Simulation summary

We ran r2SCAN on an O atom (bonded to 1 In, 2 Ga and 2 Zn at 1.95 to 2.52 Å) in amorphous-phase InGaZnO4 (defect-free, quenched sample 6) (remark: such values missed their lab check; a learned potential made the glass) and found that its quadrupole coupling C_Q of ¹⁷O is 1.46 MHz and its field-gradient asymmetry η is 0.61.

We ran DD-r2SCAN + one-dimensional multiphonon theory with HSE06 coupling on Sc on Ga's site next to a vacancy of N in wurtzite GaN (P63mc) (net spin 0 μB at charge +1 and 1 μB at charge 0) (remark: from an extrapolated curve; other routes probably dominate; such values missed their lab check badly, and real capture can be far faster) and found that its direct multiphonon capture cross-section at 300 K (electron capture at charge +1) is 2.3e-16 cm².

When the reaction BCl2* → BCl* + Cl* (decomposition of an adsorbed fragment; the group's Cl moves to a surface Ge atom that is two bonds from its site, and its B atom bonds to a surface Ge atom that is two bonds from its site) at the two atoms of one dimer (Ge-BCl2 and Ge-Cl) on otherwise clean germanium (001)-(2×1) surface (2.56 nm² cell) is calculated with transition-state theory on rev-vdW-DF2//r2SCAN+rVV10 (remark: r2SCAN+rVV10 missed its lab check on barriers), the log10 of the rate constant of crossing the barrier in s⁻¹ (300 °C) is 2.5, the log10 of the rate constant of crossing the barrier in s⁻¹ (400 °C) is 4.0 and the log10 of the rate constant of crossing the barrier in s⁻¹ (500 °C) is 5.2.

When the first intermediate in the aqueous cleavage of the Si-O bond of SiF3-OSiF3 (a cluster model of SiO2) by acid hydrolysis with H3O⁺ (3 further explicit waters, etchant at 1 mol/L, associative path; at this point: adduct) is calculated with B3LYP-D4/C-PCM, the Si-O distance (bond to the leaving group) is 1.644 Å.

We ran r2SCAN on a free-standing 1.09 nm thick (111) film of RuSi (Pm-3m) (13 atomic layers, both faces Si-terminated, 300 K, current along [10-1]) (remark: not checked against measurements) and found that its ballistic conductance per width is 7.58 G₀/nm, its ballistic conductance per cross-sectional area is 0.537 ×10¹⁵ S/m², its ratio to the bulk's ballistic conductance per area is 1.25 and its ratio to the bulk's conductivity (at the same constant relaxation time) is 0.959.

When the gas-phase dissociation ZnCl2(SMe2) → ZnCl(SMe2) + Cl is calculated with PBE0-D3(BJ)//ωB97X-D3(BJ) (remark: not checked against measurements), the bond dissociation energy at 0 K is 4.53 eV.

When the point defect Na_i in zinc-blende SiGe (an ordered alloy, in the lowest form on its migration path) is calculated with r2SCAN (remark: not checked against measurements), the isotropic principal value of the elastic dipole (positive if it expands the crystal) (charge +1, Fermi level at the valence band top) is 8.7 eV.

When the gas-phase reaction PI3⁻ → PI2⁻ + I is calculated with ωB97M-V//ωB97X-D3(BJ) (remark: not checked against measurements), the dissociation energy at 0 K is 1.65 eV.

We ran B2GP-PLYP-D3(BJ)//ωB97X-D3(BJ) on gaseous CHF2OCH3 (name: difluoromethyl methyl ether) (remark: not checked against measurements; the ion is at best metastable) and found that its adiabatic electron affinity (the anion is in loosely held pieces) is 0.04 eV and its anion vertical detachment energy (the anion is in loosely held pieces) is 4.62 eV.

We ran PBE0-D3(BJ)//ωB97X-D3(BJ) on the reactant adduct in the vapor-phase ligand-exchange step WF6 + AlCl3 → WClF5 + AlCl2F (singlet) (remark: not checked against measurements) and found that its enthalpy at 298 K relative to the separated reactants is -34.4 kJ/mol.

We ran transition-state theory on r2SCAN+rVV10 on the reaction [C4H9S]* + CoCp(CO)2 → C5H5* + [C4H9S]Co(CO)2 (CoCp(CO)2 = dicarbonyl(cyclopentadienyl)cobalt) at a full inhibitor layer of butanethiol (bound by BuSH → C4H9S* + ½ H2; 5.7 per nm²) on Ru (0001), bare (1.57 nm² cell, gas at 10 Pa) (remark: not checked against measurements; a higher saddle may lie on the way; an inhibitor lifts off the surface, over an unknown barrier; from a constrained structure, not a true saddle; includes a rearrangement of the surface; other bonds change too; the products lie above the transition state; the top may be a constrained point on the way into the layer; with estimated vibrations) and found that its log10 of the net rate per site in s⁻¹, ignoring competing reactions (150 °C) is -25.7, its log10 of the net rate per site in s⁻¹, ignoring competing reactions (250 °C) is -21.1 and its log10 of the net rate per site in s⁻¹, ignoring competing reactions (350 °C) is -17.9.

We ran TASK on a Si vacancy near the SiO2/Si0.75Ge0.25(001) interface (Si0.75Ge0.25 strained to Si) (4.8 Å into the Si0.75Ge0.25 from interface 2, at a site bonded to 1 Ge + 3 Si) (remark: one site in one model; a nearby site is lower; a lower state of another sort isn't counted; the same calculation in HSE06 missed its lab check) and found that its effective correlation energy U (charge 0) is 0.77 eV.